Crystal	Symmetry	System	Theory	Remark	Result
Ta3Nb4Rh	-	(110) thin film, thickness of about 9 Å, with substitution of the outermost Nb by Zr	HISS	-	calculated band gap 0.00 eV
tetragonal Ca5Zn4Ga(110) surface	P4/mmm	d_slab = 10.2 Å	N12	-	DOS near EF (about ±0.2 eV) 0.731 states/eV per atom
VCo2Pt	P4/mmm	neutral V vacancy, 32-atom cell	r²SCAN	doubtful	average outward displacement of the defect's nearest neighbors 0.003 Å; maximum change in position of a host atom 0.030 Å
AuGaSe2	I-42m	-	r²SCAN	-	conduction-band effective mass 0.47 m0
YGaSe2	R-3m	(11-20) surface, 10.1 Å film	r²SCAN	-	conduction band minimum below the vacuum level 3.34 eV
rhombohedral LiIrBi2O6	R3	neutral missing O atom (next to 1 Ir), relative to the pure elements, supercell of 30 atoms	LDA	doubtful: it includes the strain energy of another functional's geometry	defect formation enthalpy ΔHf 3.69 eV
Fe6GaGe	P4/mmm	Si substituting for Ge, 1 in 4	optB88-vdW	doubtful: it includes the strain energy of another functional's geometry	energy of substitution -0.49 eV
orthorhombic Ag2Cd4InGaSe8	Amm2	-	PBEsol	-	mean atomic volume 27.0 A^3/atom